At the r2SCAN+rVV10 level, ZrV2S4Se2 in P-3m1, #164 shows a volume per atom of 20.5 Å³/atom.